{"formula": "BaLaTi2S6", "sg": "P-6m2, hexagonal", "xc": "r²SCAN+rVV10", "total magnetic moment per atom [μ_B/atom]": 0.0}
{"formula": "KCrO2", "sg": "R-3m, rhombohedral", "xc": "r²SCAN+U+rVV10", "total magnetic moment per atom [μ_B/atom]": 0.0}
{"formula": "LiInGeS4", "sg": "I-4, tetragonal", "xc": "r²SCAN+rVV10", "total magnetic moment per atom [μ_B/atom]": 0.0}
{"formula": "LaCo2B2", "sg": "I4/mmm", "xc": "r2SCAN meta-GGA", "total magnetic moment per atom [μ_B/atom]": 0.0}